With r2SCAN+U, we obtain for Lu2Mn6O9 (lutetium manganese oxide) (space group No. 63) a largest atomic moment of 4.26 μB, a magnetisation of 0.59 T and a lead of parallel spins over the best other order of -42.8 meV per magnetic atom.
With derived from G0W0 from HSE06, we obtain for Sc2AlO3N (space group R3m) (start: HSE06) a widening of HSE06's gap by G0W0 of 0.87 eV.